formula & space group & system & theory & remark & result \\
\hline
GaN (gallium mononitride) & #186 & ordered alloy formed by replacing 1 out of every 4 Ga atoms with In, wurtzite phase, neutral Ga3InN4 cell with P3m1 symmetry, In ordered in complete (0001) layers, under uniaxial tensile stress along [0001] & HSE06 on r2SCAN geometries & on a coarse k-mesh that may miss the band edges & band gap at the r2SCAN peak stress (highest occupied to lowest unoccupied level, zero if the solute adds carriers) 0.42 eV \\
MgO (magnesium monoxide) & #225 & cleavage fracture on (311) planes, cleaved between atomic layers 0.63 Å apart, one surface O-terminated and the other Mg-terminated & r2SCAN meta-GGA & on a k-mesh that may miss the band edges & theoretical band-gap energy at an unrelaxed cleavage opening of 0.15 Å 5.48 eV; theoretical band-gap energy at an unrelaxed cleavage opening of 0.3 Å 5.08 eV; theoretical band-gap energy at an unrelaxed cleavage opening of 0.45 Å 4.57 eV; theoretical band-gap energy at an unrelaxed cleavage opening of 0.6 Å 3.97 eV; theoretical band-gap energy at an unrelaxed cleavage opening of 0.8 Å 3.11 eV; theoretical band-gap energy at an unrelaxed cleavage opening of 1.05 Å 2.05 eV \\
GaAs (gallium monoarsenide) & #216 & sheared along [11-2] on the (111) plane with hydrostatic pressure held at 8 GPa, remaining stresses relaxed, stress and strain referenced to the hydrostatically compressed crystal & r2SCAN meta-GGA & on a coarse k-mesh that may miss the band edges & E_g at the highest stress reached with r2SCAN 0.00 eV \\
Si (elemental silicon) & #227 & one-dimensional strain normal to (111), laterally clamped & r2SCAN meta-GGA & on a coarse k-mesh that may miss the band edges & E_g at the highest stress reached with r2SCAN 0.00 eV \\
Σ11 (332)[1-10] symmetric tilt grain boundary in diamond-cubic C & - & - & HSE06 hybrid DFT & from thin grains and few k-points, so it can be tenths of an eV off & theoretical gap energy E_g 5.40 eV; highest occupied level relative to the bulk VBM -0.23 eV; lowest unoccupied level minus the bulk CBM -0.19 eV \\
free-standing monolayer arsenene (buckled honeycomb) & - & - & G0W0@r2SCAN & - & theoretical forbidden energy gap 3.05 eV \\
InP (indium monophosphide) & #216 & under (111)[11-2] shear, all other stress components relaxed & r2SCAN meta-GGA & on a k-mesh that may miss the band edges & theoretical band gap at 0% shear strain 1.02 eV; theoretical band gap at 1.4% shear strain 0.98 eV; theoretical band gap at 3.5% shear strain 0.92 eV; theoretical band gap at 7% shear strain 0.82 eV; theoretical band gap at 10.5% shear strain 0.74 eV; theoretical band gap at 14% shear strain 0.66 eV \\
the (212) twin boundary in monoclinic HfO2 & - & - & DFT (PBEsol) & from thin grains and few k-points, so it can be tenths of an eV off; the two grains' band edges are offset, which narrows the gap & theoretical gap energy E_g 3.69 eV \\